DFT-r2SCAN predicts that rhombohedral Ti4CoBe3(0001) (R-3m) has a surface energy of 2.47 J/m2.
DFT-r2SCAN gives monoclinic Hf2ON2(20-1) (C2/c) a surface energy of 1.83 J/m2.
DFT-r2SCAN predicts that rhombohedral Ta4N3(10-14) (R-3m) has a surface energy of 2.79 J/m2.
DFT-r2SCAN predicts that orthorhombic La3Pd4Sb4(103) (Immm) has a surface energy of 0.85 J/m2.
r2SCAN+rVV10 predicts that tetragonal BaSnO(102) (P4/nmm) (remark: perhaps lowered by a distortion) has a surface energy of 0.37 J/m2.
DFT-r2SCAN gives cubic Lu2MgO4(311) (Fd-3m) a surface energy of 1.40 J/m2.
DFT-r2SCAN predicts that cubic KCd26Se26I(110) (F-43m) has a surface energy of 0.32 J/m2.
DFT-r2SCAN predicts that the (001) surface of ZrCoGa2Al3 (Cmmm) (no spin) has a surface energy of 1.39 J/m2.
DFT-r2SCAN predicts that triclinic GdGa18B5N24(11-1) (P1) has a surface energy of 1.50 J/m2.
DFT-r2SCAN predicts that monoclinic Cu2SiTe3(101) (Cc) (remark: may be polar) has a surface energy of 0.39 J/m2.
r2SCAN+rVV10 predicts that monoclinic MgZnSi2N4(110) (Pc) has a surface energy of 2.36 J/m2.
DFT-r2SCAN gives the (130) surface of Pt5In3 (Cmmm) a surface energy of 1.19 J/m2.
r2SCAN+rVV10 predicts that monoclinic InSb2Se3S3(10-1) (Cm) has a surface energy of 0.25 J/m2.
DFT-r2SCAN predicts that cubic Zn6PtO8(210) (Fm-3m) (remark: may be polar) has a surface energy of 1.40 J/m2.
r2SCAN+U gives manganese(II) aluminate spinel(100) (Fd-3m) a surface energy of 1.50 J/m2.
DFT-r2SCAN predicts that orthorhombic SmMnSi2(061) (Cmcm) has a surface energy of 1.17 J/m2.
r2SCAN+rVV10 gives orthorhombic Lu3Pd5(310) (Cmcm) a surface energy of 1.74 J/m2.
DFT-r2SCAN predicts that orthorhombic calcium hafnium oxide(010) has a surface energy of 1.38 J/m2.
DFT-r2SCAN predicts that rhombohedral Hf3Hg2N2(0001) (R-3m) has a surface energy of 0.85 J/m2.
When ZrO2 (amorphous) is measured, the mean surface energy is 0.7 J/m² (surface enthalpy, derived from calorimetric data). DFT-r2SCAN gives ferroelectric orthorhombic zirconium(IV) oxide(111) a surface energy of 1.35 J/m2.
DFT-r2SCAN predicts that monoclinic W2Re(001) (C2/m) has a surface energy of 3.07 J/m2.
DFT-PBEsol gives hexagonal VRe3C2(10-13) (P6_3/mmc) a surface energy of 3.65 J/m2.
DFT-PBEsol gives hexagonal Hf5Ir3B(11-22) (P6_3/mcm) a surface energy of 2.02 J/m2.
DFT-r2SCAN predicts that the (02-21) surface of CuIr2O6 (P321) has a surface energy of 1.56 J/m2.